DFT results

[harmonic transition-state theory on RPBE//rev-vdW-DF2] *Mo(N(CH3)2)4 → *Mo(CH3NCH2)(N(CH3)2)3 + *H over Si/Mo(110) (Si precoverage 11.4 atoms/nm²), 1.75 nm² cell (remark: includes a transfer of charge that depends on the cell, and is probably overstated; may be too fast, as any rise to the separated fragments isn't counted): decadic logarithm of the forward rate coefficient in s⁻¹ at 200 °C = -0.7, decadic logarithm of the forward rate coefficient in s⁻¹ at 300 °C = 1.5, decadic logarithm of the forward rate coefficient in s⁻¹ at 400 °C = 3.0